First-principles data

Formula, System, Theory, d_min(Cl-Ru) [angstrom], net Bader charge of the Cl solute atom [e], "Increase in normal expansion over the pure, solute-free grain boundary [angstrom]"
Cl solute at the Σ7(0001) twist GB in hcp Ru, "substituting for Ru, 0.75 solute atoms per nm²", DFT-r2SCAN, 2.40, -0.53, 0.01